When LiSrHg2F8 (P-1) is calculated with r2SCAN, the unsigned on-site spin magnetic moment (Hg, w/ SOC) is 0.16 μB and the net μ_spin (SOC) is 0.96 μB per formula unit. When Ca2Pd4As3 (I-4m2) is calculated with r2SCAN, the CIELAB lightness L* is 73, the CIELAB a* (+ red, − green) is 5, the CIELAB b* is 3 and the C* (CIELAB color) is 6. When MnScZr2S6 (R3) is calculated with r2SCAN, the mean atomic volume is 21 Å^3/atom. When Sc3Ru3SiP2 (P-62m) is calculated with r2SCAN, the wavelength at the reflectance minimum is 520 nm and the R at the reflectance dip is 44 %. When Cd3Se2S (Cc) is calculated with r2SCAN+rVV10, the C44 is 13.0 GPa, the C55 is 12.9 GPa, the C66 is 17.8 GPa, the C15 is 6.9 GPa, the C25 is -6.8 GPa and the C35 is 0.0 GPa. We ran r2SCAN+U on KBaMoF6 (P-31c) and found that its electron effective mass m* is 0.65 mₑ. We ran r2SCAN on the 119Sn Mössbauer spectrum of SrSn4 (Cmcm) and found that its ⟨δ⟩ relative to CaSnO3 or SnO2 is 2.52 mm/s. We ran r2SCAN+rVV10 on C22H10Cl2F2O4 (P21/c) and found that its mean atomic volume is 11 Å^3/atom. We ran r2SCAN on SrO2 (C2/c) and found that its slope of Eg versus pressure is 22.9 meV/GPa, its computed change in band gap per unit volumetric strain is -1.69 eV and its bulk modulus under hydrostatic loading is 73.8 GPa. When AgC4O2Br2 (P21/c) is calculated with r2SCAN+rVV10, the hole mass along the a-axis is 0.95 mₑ and the hole eff. mass (b direction) is 1.1 mₑ. When CaMo2O4 (Fd-3m) is calculated with r2SCAN+U, the number of 4d electrons per molybdenum atom in filled states is 4.1, the centroid of the occupied Mo 4d PDOS (E_VBM = 0) is -2.73 eV, the number of 2p electrons per oxygen atom in filled states is 5.1 and the centroid of the occupied O 2p PDOS (E_VBM = 0) is -3.84 eV. We ran r2SCAN+rVV10 on ZrTeS (R3m) and found that its real part ε1 of the complex permittivity for 633 nm light is 1.3 and its imaginary permittivity ε″ at 633 nm is 9.5. When TiSn(PO4)2 (P21/m) is calculated with r2SCAN+rVV10, the mean Bader charge on titanium atoms is 2.39 e, the mean Bader charge on tin atoms is 1.57 e, the mean Bader charge on phosphorus atoms is 3.87 e and the mean Bader charge on oxygen atoms is -1.46 e. We ran r2SCAN on LaCo2SnSb (P4/nmm) (remark: metallic, and in good metals electrons carry most of the heat) and found that its ratio of bulk modulus to shear modulus is 2.36, its P-wave velocity VP is 4.41 km s⁻¹, its vt is 2.30 km s⁻¹, its average sound speed v_avg is 2.57 km s⁻¹, its Debye temperature (ΘD) is 282 K and its minimum lattice thermal conductivity is 0.68 W/m·K. We ran r2SCAN+U on GdCrF6 (R-3) and found that its number of 5d electrons per gadolinium atom in filled states is 0.9, its centroid of the occupied Gd 5d PDOS (E_VBM = 0) is -4.10 eV, its number of 4f electrons per gadolinium atom in filled states is 7.1, its centroid of the occupied Gd 4f PDOS (E_VBM = 0) is -2.48 eV, its number of 3d electrons per chromium atom in filled states is 3.8 and its centroid of the occupied Cr 3d PDOS (E_VBM = 0) is -1.96 eV. We ran r2SCAN + spin-orbit coupling on KHC2O4 (P21/c) and found that its valence-band spin splitting is 0.00 meV, its valence-band spin-splitting coefficient α is 0.00 eV Å, its CB spin splitting is 0.00 meV and its spin-splitting strength α in the conduction band is 0.00 eV Å.